First-principles data

Within HSE, Zr migration by the vacancy mechanism in zinc-blende InP (space group F-43m) (path: the lowest for long-range travel, on In's site, paired with a vacancy of In, charge -2) is found to have a migration energy ΔEm of 1.67 eV.
Within optB86b-vdW on r2SCAN geometries, W diffusing by the vacancy mechanism in Ag (space group Fm-3m) (replacing silver, with a silver-site vacancy as its partner) (remark: not checked against measurements) is found to have a migration barrier in all three dimensions of 1.28 eV, an energy of the highest solute–vacancy exchange transition state above the lowest-energy solute–vacancy pair of 1.28 eV and a binding energy of the solute–vacancy pair (positive values mean binding) of 0.01 eV.
Mn migration by the interstitial mechanism in W (space group Pm-3n) was studied in RPBE on r2SCAN geometries (remark: not checked against measurements; activation energies built on it missed their lab check), where its migration barrier in all three dimensions equals 0.86 eV.
(11-22) twin-boundary diffusion of interstitial Al in WC-type TaN was studied in GGA-PBEsol (remark: not checked against measurements; some host atoms leave their sites in the lowest form), where its migration barrier Em, [1-100] direction equals 2.52 eV, its migration barrier Em, [11-2-3] direction equals 0.67 eV, its migration barrier along the easiest direction, referenced to bulk equals -2.00 eV and its migration barrier in the easiest direction minus the bulk's, plus the segregation energy equals -11.30 eV.
Ir diffusing by the vacancy mechanism in ZrB2 (space group P6/mmm) (replacing zirconium, with a zirconium-site vacancy as its partner) was studied in PBEsol on r2SCAN geometries (remark: not checked against measurements; activation energies built on it missed their lab check), where its barrier to migration parallel to the (001) plane equals 5.02 eV, its upper bound on the migration barrier for three-dimensional diffusion equals 7.40 eV and its energy of the highest solute–vacancy exchange transition state above the lowest-energy solute–vacancy pair equals 3.05 eV.
Within RPBE on r2SCAN geometries, Rh diffusing by the vacancy mechanism in TiN (space group Fm-3m) (replacing titanium, with a titanium-site vacancy as its partner) (remark: not checked against measurements; activation energies built on it missed their lab check) is found to have a migration barrier in all three dimensions of 2.57 eV and an energy of the highest solute–vacancy exchange transition state above the lowest-energy solute–vacancy pair of 1.08 eV.
Os diffusing by the vacancy mechanism in TaC (space group Fm-3m) (replacing carbon, with a carbon-site vacancy as its partner) was studied in r²SCAN (remark: not checked against measurements; activation energies built on it missed their lab check), where its migration barrier in all three dimensions equals 2.69 eV and its energy of the highest solute–vacancy exchange transition state above the lowest-energy solute–vacancy pair equals 1.31 eV.
diffusion of the pair of substitutional Cl and a vacancy on Al sites along the Σ5 (310)[001] symmetric tilt grain boundary in θ-CuAl2 was studied in GGA-PBEsol (remark: not checked against measurements), where its migration barrier Em, [001] direction equals 1.33 eV.
diffusion of the pair of substitutional W and a vacancy on Ni sites along the Σ3 (112)[1-10] symmetric tilt grain boundary in CsCl-type NiAl was studied in r²SCAN (remark: not checked against measurements; a lower path may exist), where its migration barrier Em, [1-10] direction equals 2.83 eV.
Cr migration by the interstitial mechanism in WN (space group Pm-3m) was studied in RPBE on r2SCAN geometries (remark: not checked against measurements), where its migration barrier in all three dimensions equals 5.71 eV and its dissolution energy of Cr at the rate-limiting saddle point (reference: bulk chromium) equals 5.37 eV.
Within optB86b-vdW on r2SCAN geometries, Ni migration by the vacancy mechanism in MoP (space group P-6m2) (on P's site, paired with a vacancy of P) (remark: not checked against measurements; an upper bound; activation energies built on it missed their lab check) is found to have a barrier to migration parallel to the (001) plane of 1.82 eV, an upper bound on the migration barrier for three-dimensional diffusion of 3.48 eV and an energy of the highest solute–vacancy exchange transition state above the lowest-energy solute–vacancy pair of 0.89 eV.
Os diffusing by the vacancy mechanism in ScAl (space group Pm-3m) (replacing aluminum, with an aluminum-site vacancy as its partner) was studied in r²SCAN (remark: not checked against measurements; activation energies built on it missed their lab check), where its migration barrier in all three dimensions equals 3.02 eV and its energy of the highest solute–vacancy exchange transition state above the lowest-energy solute–vacancy pair equals 3.02 eV.